Computed values

- orthorhombic In2Al3As3P2 [Imm2], at 4 GPa: r2SCAN meta-GGA static permittivity 10.8
- monoclinic Mg3Zn3S2Te3Se [Cm]: DFT (PBEsol) static permittivity 9.4
- Li2S [Pnma], -0.5% biaxial strain in the (100) plane: DFT (PBEsol) static permittivity 13.2
- monoclinic YNaO2 [C2/m]: r2SCAN+D3(BJ)-ATM static permittivity 13.1